DFT results

Q: What does r²SCAN+rVV10 with HSE06 band edges give for Mg vacancy in BaMgBiF (P4/nmm) (remark: further charges may be stable)?
A: The (0/+2) thermodynamic transition level above the valence band edge is 0.10 eV, the (0/+2) thermodynamic transition level below the conduction band edge is 1.40 eV, the (-2/0) thermodynamic transition level above the valence band edge is 0.32 eV and the (-2/0) thermodynamic transition level below the conduction band edge is 1.18 eV.

Task: estimate the HSE06 result for S vacancy in RhSbS3 (Pnma) (site 4c at 0.17 0.25 0.49).
Answer: (0/+2) thermodynamic transition level above the valence band edge 0.34 eV, (0/+2) thermodynamic transition level below the conduction band edge 0.90 eV, (-2/0) thermodynamic transition level above the valence band edge 0.67 eV and (-2/0) thermodynamic transition level below the conduction band edge 0.57 eV

Task: estimate the r²SCAN+rVV10 with HSE06 band edges result for Bi vacancy in BiSe2 (C2/m) (remark: further charges may be stable).
Answer: (-3/-1) thermodynamic transition level above the valence band edge 0.69 eV and (-3/-1) thermodynamic transition level below the conduction band edge 0.11 eV

Task: estimate the r²SCAN+rVV10 with HSE06 band edges result for a tungsten dopant on a tantalum site in Ta6O19Te2 (P6_3/m).
Answer: (0/+1) thermodynamic transition level above the valence band edge 3.27 eV, (0/+1) thermodynamic transition level below the conduction band edge 1.06 eV, (-1/0) thermodynamic transition level above the valence band edge 3.76 eV and (-1/0) thermodynamic transition level below the conduction band edge 0.57 eV

Task: estimate the r²SCAN with HSE06 band edges result for a copper interstitial in indium fluoride (R-3c) (remark: further charges may be stable).
Answer: (+2/+3) thermodynamic transition level above the valence band edge 0.88 eV

Task: estimate the r²SCAN with HSE06 band edges result for a native nitrogen interstitial in ordered In0.5Al0.5N (I-42d) (remark: further charges may be stable).
Answer: (+2/+3) thermodynamic transition level above the valence band edge 0.18 eV

Q: What does r²SCAN with HSE06 band edges give for a tellurium-on-tungsten antisite in W2BaTeO9 (P2_1) (site 2a at 0.28 0.52 0.26)?
A: The (0/+1) thermodynamic transition level above the valence band edge is 1.35 eV, the (0/+1) thermodynamic transition level below the conduction band edge is 3.26 eV, the (-2/0) thermodynamic transition level above the valence band edge is 3.19 eV and the (-2/0) thermodynamic transition level below the conduction band edge is 1.42 eV.

Q: What does r²SCAN give for the complex formed by a vacancy on the oxygen sublattice and a calcium dopant on a lanthanum site in rhombohedral lanthanum aluminate (remark: a level of Ca_La–v_O may be missing)?
A: The (0/+1) thermodynamic transition level above the valence band edge is 3.01 eV and the (-1/0) thermodynamic transition level above the valence band edge is 3.40 eV.

Task: estimate the PBE0 result for the complex formed by a hafnium dopant on an aluminum site and a chlorine dopant on an oxygen site in α-alumina.
Answer: (+1/+2) thermodynamic transition level above the valence band edge 6.41 eV

Q: What does DD-RSH-CAM give for interstitial Ba in Ba2SrSeO6 (Fm-3m) (remark: further charges may be stable)?
A: The (0/+2) thermodynamic transition level above the valence band edge is 3.41 eV and the (0/+2) thermodynamic transition level below the conduction band edge is 2.84 eV.

Task: estimate the HSE06 result for a niobium dopant on a zirconium site in scheelite-type zirconium germanate.
Answer: (-1/0) thermodynamic transition level above the valence band edge 4.99 eV and (-1/0) thermodynamic transition level below the conduction band edge 0.78 eV

Task: estimate the DD-RSH-CAM result for a native vanadium interstitial in tetragonal scheelite bismuth vanadate.
Answer: (+4/+5) thermodynamic transition level above the valence band edge 1.01 eV and (+4/+5) thermodynamic transition level below the conduction band edge 2.90 eV